{"compound": "[Si(C6H5O3)(OH)4]⁻ anion in water", "system": "trigonal bipyramidal, singlet, ligand bound by 1 phenolic O; ligand, in any protonation state: maltolate", "method": "B3LYP-D4/C-PCM with no outer waters", "bond length from Si to the ligand's phenolic O [Å]": 1.832, "shortest bond length from Si to hydroxide [Å]": 1.680, "longest bond length from Si to hydroxide [Å]": 1.768}